a-InGaZnO4 at a low density of 5.53 g/cm³, O atom (bonded to 1 In and 2 Zn; 3.07 Å from the defect) at interstitial H (charge -1; as H on metal; nearest metals Zn at 1.6 Å, Zn at 2.0 Å, Zn at 2.6 Å, Ga at 3.1 Å and Ga at 3.2 Å) by r²SCAN (remark: not checked against measurements; a learned potential made the glass; usually not the lowest form at this charge; without the cell's charged background, about 0.2 eV higher per unit of positive charge; with the core hole its sign may differ) → O 1s binding energy shift without final-state effects, relative to the O average in the defect-free film -0.57 eV, initial-state O 1s core-level shift (CLS) from the same atom's binding energy in the pristine structure -0.62 eV